1. monoclinic HfO2 (P21/c), Sr on Hf's site next to interstitial H, charge 0, spin 1/2, about C1 symmetry, nucleus: Hf with 7 O at 2.04 to 2.23 Å, 3.06 Å from the atom with the most spin: PBEsol on HSE06 geometries (remark: this charge is never the stable one; the isotropic part lacks core polarization) ¹⁷⁷Hf isotropic hyperfine parameter a$_{iso}$ -6.82 MHz, ¹⁷⁷Hf dipolar HFC A$_{dip}$ (A∥ = A$_{iso}$ + 2A_dip) -0.26 MHz